Computed values

HSE06 ΔSCF on r²SCAN+rVV10 geometries predicts that a surface Zr atom (bonded to 6 O, and to Se of the adsorbate; 1.7 Å below the adsorbate-free surface's top heavy atom) beside reacted H2Se (split into HSe (on Zr) and H (on O)) on hydroxylated monoclinic ZrO2(-111), with 4.5 bridging OH per nm² (coverage 0.75 per nm²) (remark: its lab check passed, but had no case like this; other products may be lower; less sure for a transition metal in a compound) has an EB(Zr 3d5/2) − EB(substrate Zr 3d5/2) of -0.13 eV.